First-principles data

According to r²SCAN, Sb at the Σ3 (110) twist grain boundary in bcc Mo (substituting on the most open Mo site, one solute atom per 0.84 nm²) (remark: this method missed its lab check) has an energy of the segregated solute minus that of the solute on a substitutional site in bulk Mo of -0.13 eV.